TmYb2B2O6 in C2/m
functional: r²SCAN
remark: 4f levels left out
DOS at EF with SOC: 0.56 per eV per atom